Computed values

According to HSE06, a near-interface V_C at SiO2/4H-SiC(1-100) (0.2 Å into the 4H-SiC from interface 2, at a site bonded to 1 O + 3 Si) (remark: one site in one model; the defect moves or rebonds away from this site; includes a wider rearrangement of the stack; this method missed its lab check) has a disproportionation energy U_eff for 2 D^q → D^(q+1) + D^(q−1), q = +1 of -0.45 eV, a disproportionation energy U_eff for 2 D^q → D^(q+1) + D^(q−1), q = 0 of 3.97 eV and a disproportionation energy U_eff for 2 D^q → D^(q+1) + D^(q−1), q = -1 of -0.43 eV.
According to TASK, Ge on Hf's site near the interface of amorphous HfO2 on amorphous SiO2 (0.1 Å into the amorphous HfO2 from interface 2, at a site bonded to 7 O) (remark: one site in one model; includes a wider rearrangement of the stack; not converged with the cell's size; the same calculation in HSE06 missed its lab check) has a disproportionation energy U_eff for 2 D^q → D^(q+1) + D^(q−1), q = -1 of -0.88 eV.